DFT results

According to HSEsol, rock-salt SnTe [Fm-3m] has a net spin moment of 0.00 μB/atom.
According to HSE06, Bi$_{4}$Li$_{6}$Mg$_{3}$ [R3m, #160] has a calculated E$_{g}$^dir of 0.55 eV.